an Y$_2$Sc$_4$Sn$_3$O$_2$(101) slab (I4/mmm) (thickness t = 4.3 Å) was studied in DFT-PBEsol, where its surface energy γ equals 1.23 J m-2.

Within MS-B86bl, a SrAg$_2$Zn(11$\bar{2}$0) slab (R3m) (thickness t = 4.5 Å) (remark: doubtful: it includes the strain energy of another functional's geometry) is found to have a surface energy γ of 0.65 J m-2.

Within r2SCAN+rVV10, an YCoSi(100) slab (P4/nmm) (thickness t = 7.8 Å) is found to have a surface energy γ of 1.87 J m-2.

Within DFT-PBEsol, a RuRh$_3$(311) slab (Pm$\bar{3}$m) (thickness t = 9.1 Å) is found to have a surface energy γ of 3.05 J m-2.

The (11-20) surface of Pb4SSe2Te (R3m) (6.5 Å film) was studied in PET-OMat-S (machine-learned potential), where its surface energy γ equals 0.40 J m-2.

The (100) surface of Pt2Cu5Ge (Pbam) (13.1 Å film) was studied in hybrid DFT (HSE06) (remark: doubtful: it includes the strain energy of another functional's geometry), where its surface energy γ equals 1.55 J m-2.

Within optB88-vdW, a LaPdGaAl$_2$(100) slab (Imm2) (thickness t = 8.6 Å) (remark: doubtful: it includes the strain energy of another functional's geometry) is found to have a surface energy γ of 1.25 J m-2.

Within DFT (LDA), a V$_2$CGe(11$\bar{2}$0) slab (R3m) (thickness t = 8.8 Å) (remark: doubtful: it includes the strain energy of another functional's geometry) is found to have a surface energy γ of 2.90 J m-2.